We ran HSE06+D3 on C4H4FN3O in P2_1/c (under 6 GPa) and found that its computed lowest direct bandgap is 4.350 eV.
We ran TASK on TlSeS in P2_1/c and found that its computed lowest direct bandgap is 1.492 eV.
When LaYO3 in R-3 is calculated with DD-r2SCANH, the computed lowest direct bandgap is 6.813 eV.
When Y3TaO7 in Cmcm is calculated with HSE, the computed lowest direct bandgap is 5.184 eV.